Compound	Symmetry	Case	Theory	Remark	Enthalpy change ΔH at a tensile strain of 10% [meV/atom]	Enthalpy change ΔH at a tensile strain of 12.5% [meV/atom]	Enthalpy change ΔH at a tensile strain of 15% [meV/atom]	Enthalpy change ΔH at a tensile strain of 17.5% [meV/atom]	Enthalpy change ΔH at a tensile strain of 20% [meV/atom]	Enthalpy change ΔH at a tensile strain of 22.5% [meV/atom]
platinum dialuminide (PtAl2)	Fm-3m	fluorite phase, constant 2 GPa hydrostatic tensile prestress, uniaxial tension along [100] with all other stresses relaxed, stress and strain measured from the prestressed state	r²SCAN	past the first instability in r2SCAN	43.9	66.2	92.8	123.7	158.9	198.9